[r2SCAN] CsH₆KSi (F4̄3m), Hᵢ⁰ center, relative to the pure elements, supercell of 72 atoms: defect formation enthalpy ΔH_f = 1.27 eV
[r²SCAN+SOC] MoSi₈TaW₂ (C2/m), Cᵢ⁰ center, relative to the pure elements, supercell of 36 atoms (remark: doubtful: it includes the strain energy of another functional's geometry): defect formation enthalpy ΔH_f = 3.96 eV
[r2SCAN] Al₂FeSc (P4/mmm), Sc_Al⁰ center, relative to the pure elements, supercell of 32 atoms (remark: doubtful: it relaxed to a cell whose proportions differ from the given one's by over 8%): defect formation enthalpy ΔH_f = 0.88 eV
[PET-OMat-S (machine-learned potential)] AsRhSr (P6₃/mmc), Srᵢ⁰ center, relative to the pure elements, supercell of 24 atoms: defect formation enthalpy ΔH_f = 2.94 eV
[HSE06] Be₁₂Nb (I4/mmm), Be_Nb⁰ center, Nb-rich case, periodic cell with 52 atoms (remark: doubtful: it includes the strain energy of another functional's geometry): defect formation enthalpy ΔH_f = 3.71 eV
[HSE06] BFe₆Si₂ (P31m), V_Si⁰ center, relative to the pure elements, supercell of 27 atoms (remark: doubtful: it includes the strain energy of another functional's geometry): defect formation enthalpy ΔH_f = 0.83 eV
[PBEsol] AlCoLiTa (F4̄3m), V_Ta⁰ center, relative to the pure elements, supercell of 32 atoms: defect formation enthalpy ΔH_f = 2.45 eV
[PBEsol] PMCA copper zinc tin sulphide, V_Cu⁰ center, relative to the pure elements, supercell of 32 atoms: defect formation enthalpy ΔH_f = 0.84 eV
[MACE-MPA-0 (machine-learned potential)] BiPt₂Se₃ (R3̄m), V_Pt⁰ center (6-fold site), relative to the pure elements, supercell of 48 atoms (remark: doubtful: it includes the strain energy of another functional's geometry): defect formation enthalpy ΔH_f = 1.47 eV
[PET-OMAD-S (machine-learned potential)] Ba₂Ga₄SnZn₃ (P4̄m2), V_Ga⁰ center (site 1 of 3), relative to the pure elements, supercell of 30 atoms: defect formation enthalpy ΔH_f = 1.10 eV
[PBEsol] CoCr₈ (I4/mmm), Cᵢ⁰ center, Co-rich case, periodic cell with 27 atoms: defect formation enthalpy ΔH_f = 0.26 eV
[HSE06] ordered Hg₀.₅Zn₀.₅S (R3m), Zn_Hg⁰ center, relative to the pure elements, supercell of 28 atoms: defect formation enthalpy ΔH_f = -1.57 eV
[r2SCAN] Sc4AsTe4 (C2/m), neutral Sc vacancy (next to 2 As and 4 Te), 27-atom cell, from the pure elements: defect formation enthalpy ΔH_f = 2.80 eV
[MACE-MPA-0 (machine-learned potential)] KMgH₉C₂O₁₀ (P1̄), V_H⁰ center (site 4 of 5), relative to the pure elements, supercell of 46 atoms: defect formation enthalpy ΔH_f = 2.55 eV
[r2SCAN] PtSc₆Te₂ (P31m), Pt_Te⁰ center, relative to the pure elements, supercell of 27 atoms: defect formation enthalpy ΔH_f = 0.65 eV
[HSE06+D3(BJ)] ordered PtSSe₀.₈Te₀.₂ (P3m1), V_Pt⁰ center (site 5 of 5), relative to the pure elements, supercell of 45 atoms (remark: doubtful: it includes the strain energy of another functional's geometry): defect formation enthalpy ΔH_f = 4.57 eV
[optB88-vdW] Pd₅ScTe (P4/mmm), V_Sc⁰ center, relative to the pure elements, supercell of 28 atoms (remark: doubtful: it includes the strain energy of another functional's geometry): defect formation enthalpy ΔH_f = 4.16 eV
[r2SCAN] AgAl₄Cu₃Ti₄ (Amm2), V_Al⁰ center (next to 1 Ag, 2 Al, 3 Cu and 6 Ti), relative to the pure elements, supercell of 36 atoms: defect formation enthalpy ΔH_f = 2.58 eV
[PET-OMat-S (machine-learned potential)] AsS₆Sb₃, V_As⁰ center in a sheet, relative to the pure elements, supercell of 40 atoms: defect formation enthalpy ΔH_f = 1.72 eV
[vdW-DF-C09] Cu₃Zn (C2/m), Cu_Zn⁰ center, Zn-rich case, periodic cell with 32 atoms (remark: doubtful: it includes the strain energy of another functional's geometry): defect formation enthalpy ΔH_f = 0.44 eV
[HSE06] ThFe4P12 (Im-3), neutral P vacancy, 34-atom cell, from the pure elements (remark: doubtful: it includes the strain energy of another functional's geometry): defect formation enthalpy ΔH_f = 3.89 eV
[r2SCAN] AsCuGeSe (R3m), Cu_As⁰ center, relative to the pure elements, supercell of 28 atoms: defect formation enthalpy ΔH_f = 1.09 eV
[SOGGA] GaAl6P4As3 (R3m), neutral As vacancy (site 1 of 3), 42-atom cell, from the pure elements (remark: doubtful: it includes the strain energy of another functional's geometry): defect formation enthalpy ΔH_f = 3.65 eV
[r2SCAN] Pb6CdSnS8 (P2/m), neutral S vacancy (next to 5 Pb and 1 Sn), 32-atom cell, from the pure elements: defect formation enthalpy ΔH_f = 2.36 eV
[HSE06] NpSbSe (P4/nmm), neutral Sb interstitial, 24-atom cell, from the pure elements (remark: doubtful: it includes the strain energy of another functional's geometry): defect formation enthalpy ΔH_f = 4.44 eV
[PBEsol] Ti3Cr2Si3 (P63/mcm), neutral Si vacancy, 32-atom cell, from the pure elements: defect formation enthalpy ΔH_f = 3.70 eV
[r2SCAN] Co₃Fe₄Ni (Pmmm), Co_Ni⁰ center, relative to the pure elements, supercell of 32 atoms: defect formation enthalpy ΔH_f = -0.55 eV
[PBEsol] FeLiO₃ (R3̄), V_Li⁰ center, relative to the pure elements, supercell of 40 atoms: defect formation enthalpy ΔH_f = 4.83 eV
[rVV10] Bi₂SbSe₃ (P3̄m1), Biᵢ⁰ center, relative to the pure elements, supercell of 36 atoms: defect formation enthalpy ΔH_f = 1.92 eV
[r²SCAN+rVV10] Cl₅Cs₃Mn (I4/mcm), V_Cl⁰ center (next to 6 Cs), relative to the pure elements, supercell of 36 atoms (remark: doubtful: it includes the strain energy of another functional's geometry): defect formation enthalpy ΔH_f = 4.71 eV
[PET-OMat-S+D3(BJ) (machine-learned potential)] ordered Mg₀.₂Cd₀.₆Zn₀.₂Te (Cm), Zn_Cd⁰ center (site 1 of 3), relative to the pure elements, supercell of 30 atoms: defect formation enthalpy ΔH_f = -0.06 eV
[LDA] Fe6NiGaN2 (Fm-3m), neutral Ni vacancy, 40-atom cell, from the pure elements: defect formation enthalpy ΔH_f = 1.23 eV